First-principles data

Calculations on gaseous GaMe(PH3) (name: methyl(phosphine)gallium) with G0W0@ωB97X-D3(BJ)//ωB97X-D3(BJ) (remark: not checked against measurements) yield a BE of occupied level 2 (levels counted from the highest, degeneracies grouped) of 10.4 eV, a BE of occupied level 3 (levels counted from the highest, degeneracies grouped) of 12.9 eV, a BE of occupied level 4 (levels counted from the highest, degeneracies grouped) of 13.2 eV, a BE of occupied level 5 (levels counted from the highest, degeneracies grouped) of 14.3 eV, a BE of occupied level 6 (levels counted from the highest, degeneracies grouped) of 21.2 eV and a BE of occupied level 7 (levels counted from the highest, degeneracies grouped) of 21.5 eV.
With G0W0@ωB97X-D3(BJ)//ωB97X-D3(BJ), we obtain for gaseous GaF3(SMe2) (name: (dimethyl sulfide)trifluorogallium) (remark: not checked against measurements) a BE of occupied level 2 (levels counted from the highest, degeneracies grouped) of 13.1 eV, a BE of occupied level 3 (levels counted from the highest, degeneracies grouped) of 13.6 eV, a BE of occupied level 4 (levels counted from the highest, degeneracies grouped) of 13.7 eV, a BE of occupied level 5 (levels counted from the highest, degeneracies grouped) of 14.4 eV, a BE of occupied level 6 (levels counted from the highest, degeneracies grouped) of 14.5 eV and a BE of occupied level 7 (levels counted from the highest, degeneracies grouped) of 14.9 eV.
Calculations on gaseous SnO2 (name: tin dioxide) with G0W0@ωB97X-D3(BJ)//ωB97X-D3(BJ) (remark: not checked against measurements) yield a BE of occupied level 2 (levels counted from the highest, degeneracies grouped) of 12.1 eV, a BE of occupied level 3 (levels counted from the highest, degeneracies grouped) of 12.4 eV, a BE of occupied level 4 (levels counted from the highest, degeneracies grouped) of 15.1 eV and a BE of occupied level 5 (levels counted from the highest, degeneracies grouped) of 28.1 eV.
With G0W0@ωB97X-D3(BJ)//ωB97X-D3(BJ), we obtain for gaseous AlHCl2 (name: dichlorohydridoaluminium) (remark: not checked against measurements) a BE of occupied level 2 (levels counted from the highest, degeneracies grouped) of 12.3 eV, a BE of occupied level 3 (levels counted from the highest, degeneracies grouped) of 12.9 eV, a BE of occupied level 4 (levels counted from the highest, degeneracies grouped) of 13.4 eV, a BE of occupied level 5 (levels counted from the highest, degeneracies grouped) of 13.8 eV, a BE of occupied level 6 (levels counted from the highest, degeneracies grouped) of 15.7 eV and a BE of occupied level 7 (levels counted from the highest, degeneracies grouped) of 25.3 eV.
Calculations on gaseous ZnEt(NEt2) (name: (diethylamido)(ethyl)zinc) with G0W0@ωB97X-D3(BJ)//ωB97X-D3(BJ) (remark: not checked against measurements) yield a BE of occupied level 2 (levels counted from the highest, degeneracies grouped) of 9.5 eV, a BE of occupied level 3 (levels counted from the highest, degeneracies grouped) of 11.3 eV, a BE of occupied level 4 (levels counted from the highest, degeneracies grouped) of 12.0 eV, a BE of occupied level 5 (levels counted from the highest, degeneracies grouped) of 12.2 eV, a BE of occupied level 6 (levels counted from the highest, degeneracies grouped) of 12.6 eV and a BE of occupied level 7 (levels counted from the highest, degeneracies grouped) of 13.0 eV.
Calculations on gaseous InH2(NEt2) (name: (diethylamido)dihydridoindium) with G0W0@ωB97X-D3(BJ)//ωB97X-D3(BJ) (remark: not checked against measurements) yield a BE of occupied level 2 (levels counted from the highest, degeneracies grouped) of 10.5 eV, a BE of occupied level 3 (levels counted from the highest, degeneracies grouped) of 10.6 eV, a BE of occupied level 4 (levels counted from the highest, degeneracies grouped) of 12.0 eV, a BE of occupied level 5 (levels counted from the highest, degeneracies grouped) of 12.5 eV, a BE of occupied level 6 (levels counted from the highest, degeneracies grouped) of 13.1 eV and a BE of occupied level 7 (levels counted from the highest, degeneracies grouped) of 13.4 eV.
With G0W0@ωB97X-D3(BJ)//ωB97X-D3(BJ), we obtain for gaseous In(OH) (name: hydroxoindium) (remark: not checked against measurements) a BE of occupied level 2 (levels counted from the highest, degeneracies grouped) of 10.4 eV, a BE of occupied level 3 (levels counted from the highest, degeneracies grouped) of 11.6 eV, a BE of occupied level 4 (levels counted from the highest, degeneracies grouped) of 15.3 eV, a BE of occupied level 5 (levels counted from the highest, degeneracies grouped) of 24.2 eV, a BE of occupied level 6 (levels counted from the highest, degeneracies grouped) of 24.6 eV and a BE of occupied level 7 (levels counted from the highest, degeneracies grouped) of 29.0 eV.